crystal & method & thermodynamic threshold (T = 0 K) [eV] \\
\hline
gas-phase dissociative ionization e⁻ + pyrrolidine → C4H8N (SMILES [CH]1CCCN1) + H⁺ + 2 e⁻ & CCSD(T)//ωB97X-D3(BJ) & 17.44 \\